DFT results

SCAN gives O6Sr2TiZr (Pmm2) (at 6 GPa) a calculated band gap of 2.9 eV. WC gives an ultrathin sheet of As2Se3 (uniaxial ε = +1.2% along the shortest lattice translation) an electron affinity of 4.6 eV.